Calculated properties

At the HSE03 level, monoclinic Bi4S6Sb4Se5Te [Pm] (remark: doubtful: it includes the strain energy of another functional's geometry) shows a Bi2Sb2S3Se3–Bi2Sb2S3Te3 mixing energy (Cm endmembers as reference) of 6.915 meV per atom.